We ran PBE0-D3(BJ) on the gas-phase reaction BH2(SMe) → BH2 + SMe and found that its B-L bond length in the reactant (L = leaving ligand, bound through S) is 1.750 angstrom, its Wiberg-Mayer bond order to the leaving group (total) is 1.56, its compliance-based force constant of the bond that breaks is 385 N/m, its Σq_Bader over the atoms of the leaving ligand, reactant state is -0.59 e and its unrelaxed electronic dissociation energy is 486 kJ/mol.